{"formula": "reaction [Ga(NH3)4(H2O)2]³⁺ + NH3 ⇌ [Ga(NH3)5(H2O)]³⁺ + H2O in aqueous solution", "xc": "r2SCAN-D4/SMD//B3LYP-D4 with no outer waters", "remark": "the same calculation in ωB97M-V/SMD missed its lab check; the method's mean absolute error on like measurements is 8.8 log units", "log₁₀ K_bind (25 °C)": 5.4}